Computed values

Within r2SCAN, Ga₂Mg₂BaN₄ (Cm, monoclinic) is found to have a volume of 13.4 Å3/atom.

Ir₃Ag₄BS₈O₃₂ (C2/m, monoclinic) was studied in HSE06, where its volume equals 12.7 Å3/atom.